Calculated properties

WP2 in C2/m, Cl substituting for P (8-fold site), 8.33% Cl by r²SCAN => lattice constant a 8.475 Å, unit cell dimension b 3.205 Å, lattice parameter c 7.533 Å, average distance from the dopant site to its 8 nearest neighbors 2.756 Å, ΔV$_{atom}$/V$_{atom}$ 1.589 %
orthorhombic cadmium stannate, scandium-on-tin substitution, site fraction 1/4 by r²SCAN => lattice constant a 5.576 Å, unit cell dimension b 9.933 Å, lattice parameter c 3.197 Å, average distance from the dopant site to its 6 nearest neighbors 2.126 Å, ΔV$_{atom}$/V$_{atom}$ -0.288 %
rhombohedral graphite (carbon), chlorine substitutional, site fraction 1/50 by r²SCAN+rVV10 => lattice constant a 2.467 Å, lattice parameter c 10.18 Å
LaCo$_{4}$B in No. 191, calcium-on-lanthanum substitution (20-fold site), site fraction 1/6 by r²SCAN => lattice constant a 5.148 Å, lattice parameter c 6.727 Å, average distance from the dopant site to its 20 nearest neighbors 3.138 Å, ΔV$_{atom}$/V$_{atom}$ -0.206 %
TiCr$_{3}$C$_{2}$Si$_{2}$ in No. 156, germanium-on-carbon substitution (next to 3 Cr and 3 Ti), site fraction 1/8 by PBEsol => lattice constant a 2.961 Å, lattice parameter c 11.88 Å, average distance from the dopant site to its 6 nearest neighbors 2.294 Å, ΔV$_{atom}$/V$_{atom}$ 4.096 %
In$_{7}$P$_{2}$As$_{2}$Sb$_{3}$ in No. 119, bismuth-on-antimony substitution (site 1 of 2), site fraction 1/6 by r²SCAN => lattice constant a 4.422 Å, lattice parameter c 43.85 Å, average distance from the dopant site to its 4 nearest neighbors 2.853 Å, ΔV$_{atom}$/V$_{atom}$ 0.675 %
Pt$_{5}$NiAs in No. 47, gallium-on-arsenic substitution, site fraction 1/4 by PBEsol => lattice constant a 3.854 Å, unit cell dimension b 3.847 Å, lattice parameter c 7.158 Å, average distance from the dopant site to its 8 nearest neighbors 2.535 Å, ΔV$_{atom}$/V$_{atom}$ -0.156 %
Cs$_{3}$RbCu$_{2}$As$_{2}$ in No. 6, barium-on-rubidium substitution, site fraction 1/4 by r²SCAN => lattice constant a 6.279 Å, unit cell dimension b 6.364 Å, lattice parameter c 7.298 Å, average distance from the dopant site to its 12 nearest neighbors 3.794 Å, ΔV$_{atom}$/V$_{atom}$ -0.865 %
kesterite Cu2ZnGeS4 in I-4, Pt substituting for Ge, 1 in 4 by r²SCAN => lattice constant a 5.344 Å, lattice parameter c 10.38 Å, average distance from the dopant site to its 4 nearest neighbors 2.311 Å, ΔV$_{atom}$/V$_{atom}$ 0.000 %
Pd$_{8}$GaTe$_{2}$ in No. 2 by PBEsol => lattice constant a 4.251 Å, unit cell dimension b 6.618 Å, lattice parameter c 7.309 Å
2H-ScCuO$_{2}$ in No. 194, chromium-on-scandium substitution, Cr doping level: 12.5% by HSE06 => lattice constant a 3.194 Å, lattice parameter c 11.36 Å, average distance from the dopant site to its 6 nearest neighbors 2.032 Å, ΔV$_{atom}$/V$_{atom}$ -1.853 %
I₁₀La₆Os in P1̄ by HSE06 => lattice constant a 8.196 Å, unit cell dimension b 10.00 Å, lattice parameter c 10.35 Å
AuCl₂K in P6₃/mmc by r²SCAN => lattice constant a 4.869 Å, lattice parameter c 14.63 Å, calculated density 3.395 g/cm^3, average distance from each atom to its closest neighbor 2.487 Å, closest atom–atom distance 2.271 Å
BaAs$_{2}$Te$_{2}$Se$_{6}$ in No. 2 by HSE06 => lattice constant a 5.784 Å, unit cell dimension b 7.340 Å, lattice parameter c 8.713 Å, calculated density 4.796 g/cm^3, average distance from each atom to its closest neighbor 2.531 Å, closest atom–atom distance 2.371 Å
In$_{3}$GaP$_{2}$Sb$_{2}$ in No. 1 by r²SCAN => lattice constant a 4.304 Å, unit cell dimension b 7.510 Å, lattice parameter c 7.520 Å
PbCO$_{2}$Cl in No. 12, iodine-on-chlorine substitution, site fraction 1/8 by HSE06 => lattice constant a 6.118 Å, unit cell dimension b 6.058 Å, lattice parameter c 9.851 Å, average distance from the dopant site to its 15 nearest neighbors 3.654 Å, ΔV$_{atom}$/V$_{atom}$ 4.880 %
Ag$_{4}$In$_{5}$ in No. 12, gallium-on-indium substitution (10-fold site), site fraction 1/15 by PBEsol => lattice constant a 10.62 Å, unit cell dimension b 3.327 Å, lattice parameter c 11.44 Å, average distance from the dopant site to its 10 nearest neighbors 2.943 Å, ΔV$_{atom}$/V$_{atom}$ -1.647 %
IrCo$_{14}$Ni in No. 123 by PBEsol => lattice constant a 4.955 Å, lattice parameter c 6.972 Å
zinc molybdate in No. 13, germanium-on-oxygen substitution (2-fold site), Ge doping level: 12.5% by HSE06 => lattice constant a 4.848 Å, unit cell dimension b 6.508 Å, lattice parameter c 5.230 Å, ΔV$_{atom}$/V$_{atom}$ 19.61 %
HfZr$_{2}$S$_{4}$Se$_{2}$ in No. 164 by r²SCAN+D3(BJ) => lattice constant a 3.695 Å, lattice parameter c 17.89 Å
Ba5SnS6 in C2/m by HSE06 => lattice constant a 7.743 Å, unit cell dimension b 13.41 Å, lattice parameter c 7.736 Å, calculated density 4.376 g/cm^3, average distance from each atom to its closest neighbor 3.105 Å, lattice parameter β (conventional cell) 109.5 °
hexagonal GST-147, iridium-on-antimony substitution (site 2 of 2), site fraction 1/12 by r²SCAN+rVV10 => lattice constant a 4.247 Å, lattice parameter c 23.72 Å, average distance from the dopant site to its 6 nearest neighbors 2.712 Å, ΔV$_{atom}$/V$_{atom}$ -1.828 %
Pd$_{5}$Cu$_{7}$ in No. 12, platinum-on-palladium substitution (next to 10 Cu and 2 Pd), Pt doping level: 20% by r²SCAN => lattice constant a 11.10 Å, unit cell dimension b 3.728 Å, lattice parameter c 8.403 Å, average distance from the dopant site to its 12 nearest neighbors 2.634 Å, ΔV$_{atom}$/V$_{atom}$ 0.382 %
Pb$_{7}$S$_{3}$Se$_{2}$Te$_{2}$ in No. 1, chlorine-on-selenium substitution (site 1 of 2), site fraction 1/4 by PBEsol => lattice constant a 4.364 Å, unit cell dimension b 9.702 Å, lattice parameter c 10.50 Å, average distance from the dopant site to its 6 nearest neighbors 3.186 Å, ΔV$_{atom}$/V$_{atom}$ 0.501 %